substitutional W on an Al site at the metastable RuAl(110)/O-terminated α-quartz SiO₂(0001) coincidence interface, solute occupying the most compressed Al site, one per 1.26 nm², surface cells matched 10:6, rotated by 0°, SiO₂ strained 1.1% and -1%
functional: DFT (r2SCAN)
remark: not checked against measurements; an idealized interface, with no sites tried inside the SiO2; the partner has distorted; the clean interface may be only metastable; may not be fully relaxed; the host has moments that may be an artifact; the interface was relaxed in a higher electronic state
energy change on moving the solute from a substitutional site in bulk RuAl to the segregation site: 1.09 eV